Computed values

intermetallic TiTa2W4 in C2/m, monoclinic by EAM (force field) (remark: without LO-TO splitting) -> highest phonon wavenumber at q = 0 (without LO–TO splitting) 276 cm⁻¹
intermetallic Fe4Zn3 in I4/mmm, tetragonal by r2SCAN meta-GGA (remark: doubtful; without LO-TO splitting) -> highest phonon wavenumber at q = 0 (without LO–TO splitting) 276 cm⁻¹